Formula & Symmetry & Case & lab value & Method & Remark & Result \\
\hline
L12 ZrIr$_3$ & Pm-3m, no. 221 & - & - & LDA+SOC & - & near-Fermi-level density of states (DOS, window half-width ≈ 0.2 eV) 0.696 states/eV per atom; mean Fermi velocity ⟨v$_F$⟩ 4.986 10⁵ m/s \\
PtCu$_2$Al & Fm-3m, no. 225 & - & - & PW91 & - & near-Fermi-level density of states (DOS, window half-width ≈ 0.2 eV) 0.327 states/eV per atom; mean Fermi velocity ⟨v$_F$⟩ 10.12 10⁵ m/s \\
diamond-cubic germanium & Fd-3m, no. 227 & - & shear modulus 54.5 GPa (isotropic aggregate from single-crystal data), Young's modulus 136 GPa (diamond, isotropic polycrystal average), C11 129.8 GPa (diamond structure, elastic wave velocity), C12 48.3 GPa (single crystal, 298 K), C44 66.66 GPa (single crystal, 298 K) & PBEsol & - & near-Fermi-level density of states (DOS, window half-width ≈ 0.2 eV) 0.018 states/eV per atom; modulus of rigidity (Hill average) 47.92 GPa; E$_{Hill}$ 116.2 GPa; elastic stiffness coefficient c$_{11}$ 114.5 GPa; elastic stiffness coefficient c$_{12}$ 43.81 GPa; elastic stiffness coefficient c$_{44}$ 58.77 GPa \\
NaTaP$_2$ & R-3m, no. 166 & - & - & BLYP & - & near-Fermi-level density of states (DOS, window half-width ≈ 0.2 eV) 0.304 states/eV per atom; mean Fermi velocity ⟨v$_F$⟩ 5.173 10⁵ m/s \\
delta′-LiAl$_3$ & - & - & - & SCAN & - & near-Fermi-level density of states (DOS, window half-width ≈ 0.2 eV) 0.301 states/eV per atom; mean Fermi velocity ⟨v$_F$⟩ 12.16 10⁵ m/s \\
TiNbMo$_2$ & Fm-3m, no. 225 & - & - & PBE & doubtful & near-Fermi-level density of states (DOS, window half-width ≈ 0.2 eV) 1.093 states/eV per atom \\
AgCd & Pm-3m, no. 221 & - & - & r2SCAN & - & near-Fermi-level density of states (DOS, window half-width ≈ 0.2 eV) 0.241 states/eV per atom; mean Fermi velocity ⟨v$_F$⟩ 16.16 10⁵ m/s; modulus of rigidity (Hill average) 18.59 GPa; E$_{Hill}$ 52.10 GPa; elastic stiffness coefficient c$_{11}$ 90.64 GPa; elastic stiffness coefficient c$_{12}$ 86.25 GPa \\
Hf$_2$Pd & I4/mmm, no. 139 & lattice parameters set to Hf$_2$Au values & - & PBEsol & - & near-Fermi-level density of states (DOS, window half-width ≈ 0.2 eV) 0.773 states/eV per atom; mean Fermi velocity ⟨v$_F$⟩ 3.840 10⁵ m/s; intraband plasma frequency ω$_p$ (isotropic average) 4.447 eV; ħω_p,ab 4.282 eV; ħω_p,c 4.760 eV; direction-averaged ρλ 12.04 10⁻¹⁶ Ω m² \\
NaAg2 & Fd-3m & - & - & r2SCAN & - & near-Fermi-level density of states (DOS, window half-width ≈ 0.2 eV) 0.269 states/eV per atom; intraband plasma frequency ω$_p$ (isotropic average) 6.197 eV; direction-averaged ρλ 13.49 10⁻¹⁶ Ω m² \\
zinc monoselenide & P6$_3$/mmc, no. 194 & - & - & r2SCAN & - & near-Fermi-level density of states (DOS, window half-width ≈ 0.2 eV) 0.076 states/eV per atom; energy difference ΔE with respect to the zincblende phase 340.7 meV/atom \\
B2 ScRu & Pm-3m, no. 221 & - & - & r2SCAN & - & near-Fermi-level density of states (DOS, window half-width ≈ 0.2 eV) 0.804 states/eV per atom; mean Fermi velocity ⟨v$_F$⟩ 5.849 10⁵ m/s \\
cubic ReO3 & Pm-3m & -2.25% uniaxial strain along [110] & - & r2SCAN & doubtful & near-Fermi-level density of states (DOS, window half-width ≈ 0.2 eV) 0.212 states/eV per atom \\
ZrWC & P3m1, no. 156 & lattice parameters set to TiWC values & - & PBE & - & near-Fermi-level density of states (DOS, window half-width ≈ 0.2 eV) 0.621 states/eV per atom; mean Fermi velocity ⟨v$_F$⟩ 2.540 10⁵ m/s \\
dicobalt phosphide & Fm-3m, no. 225 & - & - & PBE & - & near-Fermi-level density of states (DOS, window half-width ≈ 0.2 eV) 0.548 states/eV per atom; mean Fermi velocity ⟨v$_F$⟩ 4.712 10⁵ m/s \\
cubic lanthanum dihydride & - & +1% biaxial strain parallel to (001) & - & LDA & - & near-Fermi-level density of states (DOS, window half-width ≈ 0.2 eV) 0.317 states/eV per atom; mean Fermi velocity ⟨v$_F$⟩ 5.086 10⁵ m/s; strain-induced change in total energy 0.632 meV/atom; average in-plane normal stress (+ tensile, − compressive) 0.761 GPa \\
rhenium & Fm-3m, no. 225 & - & - & LDA & - & near-Fermi-level density of states (DOS, window half-width ≈ 0.2 eV) 0.845 states/eV per atom; mean Fermi velocity ⟨v$_F$⟩ 7.591 10⁵ m/s \\
CsCl-type ruthenium monoaluminide & - & -2% biaxial strain parallel to (001) & - & PBEsol & - & near-Fermi-level density of states (DOS, window half-width ≈ 0.2 eV) 0.742 states/eV per atom; mean Fermi velocity ⟨v$_F$⟩ 5.813 10⁵ m/s; intraband plasma frequency ω$_p$ (isotropic average) 8.019 eV; ħω_p,ab 8.006 eV; ħω_p,c 8.045 eV; direction-averaged ρλ 5.454 10⁻¹⁶ Ω m² \\
ScPd2Ga & Fm-3m & - & - & PBEsol & - & near-Fermi-level density of states (DOS, window half-width ≈ 0.2 eV) 0.485 states/eV per atom; mean Fermi velocity ⟨v$_F$⟩ 6.259 10⁵ m/s \\
D022 titanium trialuminide & - & - & - & PBE & - & near-Fermi-level density of states (DOS, window half-width ≈ 0.2 eV) 0.438 states/eV per atom; mean Fermi velocity ⟨v$_F$⟩ 4.617 10⁵ m/s \\
WTaAl$_2$ & P4/mmm, no. 123 & - & - & PBE & - & near-Fermi-level density of states (DOS, window half-width ≈ 0.2 eV) 0.606 states/eV per atom; mean Fermi velocity ⟨v$_F$⟩ 4.845 10⁵ m/s \\
L12 LuAl$_3$ & - & - & - & LDA & - & near-Fermi-level density of states (DOS, window half-width ≈ 0.2 eV) 0.306 states/eV per atom; mean Fermi velocity ⟨v$_F$⟩ 7.720 10⁵ m/s \\
dipotassium hexachlorotungstate & Fm-3m, no. 225 & - & - & LAK & - & near-Fermi-level density of states (DOS, window half-width ≈ 0.2 eV) 1.198 states/eV per atom \\
Ga & Cmce & -0.5% uniaxial strain along [100] & - & r2SCAN & - & near-Fermi-level density of states (DOS, window half-width ≈ 0.2 eV) 0.146 states/eV per atom; intraband plasma frequency ω$_p$ (isotropic average) 5.394 eV; direction-averaged ρλ 21.07 10⁻¹⁶ Ω m²; strain-induced change in total energy 0.052 meV/atom; uniaxial normal stress (compression negative) -0.430 GPa \\
B19 WIr & - & +1.5% biaxial strain parallel to (001) & - & LDA & - & near-Fermi-level density of states (DOS, window half-width ≈ 0.2 eV) 0.610 states/eV per atom; mean Fermi velocity ⟨v$_F$⟩ 5.882 10⁵ m/s \\
alpha-nickel sulphide & - & - & - & LDA & - & near-Fermi-level density of states (DOS, window half-width ≈ 0.2 eV) 0.605 states/eV per atom; mean Fermi velocity ⟨v$_F$⟩ 3.714 10⁵ m/s \\
nickeline (nickel monoarsenide) & - & - & - & LDA & - & near-Fermi-level density of states (DOS, window half-width ≈ 0.2 eV) 0.557 states/eV per atom; mean Fermi velocity ⟨v$_F$⟩ 5.677 10⁵ m/s \\
vanadium hemicarbide & P-3m1, no. 164 & lattice parameters set to Nb$_2$C values & - & r2SCAN & - & near-Fermi-level density of states (DOS, window half-width ≈ 0.2 eV) 0.697 states/eV per atom; mean Fermi velocity ⟨v$_F$⟩ 2.010 10⁵ m/s; intraband plasma frequency ω$_p$ (isotropic average) 2.211 eV; ħω_p,ab 2.329 eV; ħω_p,c 1.955 eV; direction-averaged ρλ 25.11 10⁻¹⁶ Ω m² \\
Cu2Al3 & P-3m1 & +1% biaxial strain in the (0001) plane & - & PBEsol & - & near-Fermi-level density of states (DOS, window half-width ≈ 0.2 eV) 0.262 states/eV per atom; intraband plasma frequency ω$_p$ (isotropic average) 6.125 eV; ħω_p,ab 6.342 eV; ħω_p,c 5.667 eV; direction-averaged ρλ 12.63 10⁻¹⁶ Ω m²; in-plane ρ$_0$ × λ (⊥ c) 12.05 10⁻¹⁶ Ω m² \\
TiWGe$_4$ & P4/mmm, no. 123 & - & - & r2SCAN & - & near-Fermi-level density of states (DOS, window half-width ≈ 0.2 eV) 0.332 states/eV per atom; intraband plasma frequency ω$_p$ (isotropic average) 4.630 eV; ħω_p,ab 5.022 eV; ħω_p,c 3.725 eV; direction-averaged ρλ 14.86 10⁻¹⁶ Ω m²; in-plane ρ$_0$ × λ (⊥ c) 12.91 10⁻¹⁶ Ω m² \\
A15 V3Si & Pm-3n & at 9 GPa & - & r2SCAN & - & near-Fermi-level density of states (DOS, window half-width ≈ 0.2 eV) 1.393 states/eV per atom \\
SrZn$_2$Sb$_2$ & P-3m1, no. 164 & - & - & r2SCAN & - & near-Fermi-level density of states (DOS, window half-width ≈ 0.2 eV) 0.018 states/eV per atom \\
kotulskite (PdTe) & P63/mmc & - & - & RPBE & - & near-Fermi-level density of states (DOS, window half-width ≈ 0.2 eV) 0.488 states/eV per atom; mean Fermi velocity ⟨v$_F$⟩ 6.050 10⁵ m/s \\